First-principles data

revPBE+D3(BJ) predicts that In$_{2}$PSb in R3m has a bulk modulus of 52 GPa. SevenNet-0 (machine-learned potential) gives strontium disulfide in I4/mcm a bulk modulus of 42 GPa.